bare (0001) face of beta-Si3N4, surface N atom (bonded to 2 Si, and to C of the adsorbate; 0.3 Å below the adsorbate-free surface's top heavy atom) beside intact adsorbed C2H4, coverage 0.67 per nm² / PBEsol ΔSCF on r²SCAN+rVV10 geometries (remark: its lab check passed, but had no case like this; the surface is metastable, as it has a lower form) / N 1s BE (vs. E_vac of the adsorbate-free surface, one-point calibration to experiment) 404.16 eV / N 1s core-level shift with respect to the substrate line 1.35 eV